Compound  Case  Functional  Remark  Minimum adsorbate–surface Ru–Al distance [angstrom]  Minimum adsorbate–surface F–Al distance [angstrom]  Maximum Ru–F bond distance in the adsorbate [angstrom]
RuF4/RuAl(100) (Al-terminated, Al precoverage 9.3 nm⁻²)  in-plane cell area 1.07 nm²  rev-vdW-DF2  an adsorbed state may be short-lived  2.47  1.77  2.12